Calculated properties

compound & symmetry & theory & remark & top zone-centre optical mode [cm^-1] \\
\hline
Tl2MnF4 & I4/mmm & SevenNet-0 (machine-learned potential) & without LO-TO splitting & 402 \\
Cr$_6$InP & Pm$\bar{3}$ & HSE & without LO-TO splitting & 366 \\